| Crystal | System | Functional | Remark | lg P at 25 °C (permeability P in mol/(m·s·Pa), dilute permeant, median over 5 cells) |
|---|---|---|---|---|
| low-density amorphous SiO2 | one HF molecule | transition-state theory on PBE0-D3(BJ) on r2SCAN+rVV10 geometries | not checked against measurements; the glass is a bond-switching model; may hold only below about 10^4 Pa; uncertain by an order of magnitude or more; a real film may be far more permeable; in some cells one of the path's saddles is unconfirmed, so the barrier may be too low, or a lower path may be missing | -11.8 |